Calculated properties

Q: What does PET-OMat-S (machine-learned potential) give for Ti2Sn in P6_3/mmc, No. 194 (+1.5% equibiaxial strain in (0001))?
A: The total energy per atom referenced to zero strain is 7.155 meV/atom and the mean in-plane stress σ∥ (positive = tensile) is 3.977 GPa.